First-principles data

- Sc4MgIr2Ga (R-3m): r²SCAN density of states at the Fermi energy including spin-orbit interaction 0.52 per eV per atom
- tetragonal CrNi12Al3 (P4/mmm): r²SCAN elastic tensor component C11 282 GPa, elastic tensor component C12 161 GPa, elastic tensor component C13 162 GPa, elastic tensor component C33 279 GPa, elastic tensor component C44 148 GPa, elastic tensor component C66 148 GPa
- ZnMnCr4Te8 (F-43m): r²SCAN+rVV10 net magnetic moment μ 1.21 μB/atom
- monoclinic Na2CaPuCl8 (P2/m): r²SCAN+rVV10 net magnetic moment μ 0.33 μB/atom
- B2 CaTe: r²SCAN+rVV10 theoretical direct gap Eg,dir with spin-orbit coupling included 0.18 eV
- cubic NaLi4Cu3F12 (Im-3): r²SCAN interband contribution to ε2 at 0.5 eV 0.00, interband contribution to ε2 at 0.75 eV 0.00, interband contribution to ε2 at 1 eV 0.33, interband contribution to ε2 at 1.25 eV 0.20, interband contribution to ε2 at 1.5 eV 0.21, interband contribution to ε2 at 2 eV 0.06
- tetragonal Ti2AgSn (P4/mmm): r²SCAN N(EF) 0.29 per eV per atom
- ScIrAl (Pnma): r²SCAN 3d-projected local density of states at the Fermi level per eV per scandium atom 0.63, 5d-projected local density of states at the Fermi level per eV per iridium atom 0.31, 3p-projected local density of states at the Fermi level per eV per aluminum atom 0.46
- Li6CrO5Br (I-4m2): r²SCAN+U E_above_hull 7 meV/atom, mass per unit volume 2.82 g/cm3
- orthorhombic C2HN3 (Cmc21): r²SCAN+SOC r2SCAN band gap with spin-orbit coupling 4.99 eV
- hexagonal Ti4AlSiN2 (P-6m2): r²SCAN minimum Ti–N interatomic distance 2.07 angstrom, minimum Ti–Si interatomic distance 2.64 angstrom, minimum Ti–Al interatomic distance 2.82 angstrom
- monoclinic InRhI6 (C2): r²SCAN+SOC valence-band spin splitting 23 meV, k-linear spin-splitting coefficient of the valence band 0.17 eV Å, SOC-induced conduction-band spin splitting 35 meV, conduction-band spin-splitting coefficient α 0.22 eV Å
- rhombohedral CaLa2Sc (R-3m): r²SCAN 5d orbital population per La atom (occupied states) 2.6, barycentre of the filled part of the La 5d band referenced to the Fermi energy -0.91 eV, 4f orbital population per La atom (occupied states) 0.1, barycentre of the filled part of the La 4f band referenced to the Fermi energy -0.53 eV, 3d orbital population per Sc atom (occupied states) 1.6, barycentre of the filled part of the Sc 3d band referenced to the Fermi energy -0.72 eV
- hexagonal Sc3Ru3Ge2P (P-62m): r²SCAN 3d orbital population per Sc atom (occupied states) 1.9, barycentre of the filled part of the Sc 3d band referenced to the Fermi energy -2.44 eV, 4d orbital population per Ru atom (occupied states) 7.3, barycentre of the filled part of the Ru 4d band referenced to the Fermi energy -2.61 eV, 4s orbital population per Ge atom (occupied states) 1.4, barycentre of the filled part of the Ge 4s band referenced to the Fermi energy -9.26 eV
- monoclinic AgNb(PO4)2 (C2/m): r²SCAN valence-band hole effective mass at an angle of 2° to the reciprocal axis c* 4.9 mₑ, hole band mass in a direction inclined at 2° to [100] 10 mₑ, hole effective mass along b 20 mₑ
- tetragonal Zr2Se (P4/nmm): r²SCAN elastic tensor component C11 160 GPa, elastic tensor component C12 78.1 GPa, elastic tensor component C13 67.6 GPa, elastic tensor component C33 101 GPa, elastic tensor component C44 44.6 GPa, elastic tensor component C66 93.5 GPa
- rhombohedral CaZr3Rh4 (R-3m): r²SCAN minimum Zr–Rh interatomic distance 2.65 angstrom, minimum Ca–Rh interatomic distance 2.96 angstrom
- monoclinic Ba3Au3Ga (C2/m): r²SCAN 5d-projected local density of states at the Fermi level per eV per barium atom 0.77, 5d-projected local density of states at the Fermi level per eV per gold atom 0.051, 4s-projected local density of states at the Fermi level per eV per gallium atom 0.047, 4p-projected local density of states at the Fermi level per eV per gallium atom 0.75
- monoclinic BaBiO(AsO4) (C2/m): r²SCAN average QTAIM atomic volume of Ba 23.0 Å3, average QTAIM atomic volume of Bi 20.2 Å3, average QTAIM atomic volume of As 7.8 Å3, average QTAIM atomic volume of O 15.2 Å3
- tetragonal Sc2MgSi2 (P4/mbm): r²SCAN CIE 1976 lightness 76, a* value -1, CIELAB yellow-blue coordinate b* 4, C* 4
- CsSmHgTe3 (Cmcm): r²SCAN+rVV10 ΔEf -1.21 eV per atom
- tetragonal MgIr2B2 (I4/mmm): r²SCAN C_abs/V of a small sphere in water (400–700 nm) 8.6 μm²/μm³, C_abs/V of a small sphere in water (700–1350 nm) 2.8 μm²/μm³
- monoclinic K3Ca2PaSe6 (C2/m): r²SCAN+rVV10 electron effective mass for density of states calculations 23 mₑ, 300 K effective density of conduction-band states NC 2.8e+21 cm⁻³, splitting between the lowest and second-lowest conduction bands 0.15 eV, mh 3.9 mₑ, effective hole mass for density of states calculations 9.6 mₑ, NV (300 K) 7.4e+20 cm⁻³
- SrPd2SnSi (P4/nmm): r²SCAN minimum Pd–Si interatomic distance 2.42 angstrom, minimum Pd–Sn interatomic distance 2.80 angstrom, minimum Sr–Pd interatomic distance 3.31 angstrom